DFT results

Ga4Ni3CoIr4Fe2Hf2 [Fmm2, orthorhombic]; BEEF-vdW (remark: doubtful: it includes the strain energy of another functional's geometry); heat of formation -0.43 eV per atom
AlB3PSbAs2 [Cm, monoclinic]; DFT-HSE06 (remark: doubtful: it includes the strain energy of another functional's geometry); AlB3PAs3–AlB3PSb3 mixing energy (Pm endmembers as reference) -8.613 meV/atom
CuNpPO [P4/nmm, tetragonal], neutral O monovacancy (VO), 32-atom supercell, elemental reference states; DFT-r2SCAN (remark: doubtful: it includes the strain energy of another functional's geometry); formation energy E_f 3.97 eV
Al3ZnSr2 [Cm, monoclinic], Ba at the Sr position (BaSr) (site 2 of 2), 1 of 8 replaced; r²SCAN+SOC (remark: doubtful: it includes the strain energy of another functional's geometry); energy of substitution 0.19 eV
Ga2InAs2Sb [I-4m2, tetragonal], Mg at the Ga position (MgGa), 1 of 10 replaced; r²SCAN+D3(BJ) (remark: doubtful); energy of substitution 0.08 eV
Ga3NiMg2(010) surface [Cmcm, orthorhombic], film 12.7 angstroms in thickness; DFT (LDA) (remark: doubtful: it includes the strain energy of another functional's geometry); surface energy σ 1.21 J m-2
Rb2Cs2OAt2 [I4/mmm, tetragonal]; DFT-PBEsol (remark: doubtful); harmonic average of the effective mass of holes over crystal directions 1.435 m_e
PbZr2O2 [I4/mmm, tetragonal], Hf at the Zr position (HfZr), Hf doping level: 10%; optB86b-vdW; electronic DOS in a window of about ±0.4 eV centered on the Fermi energy 0.461 states/eV per atom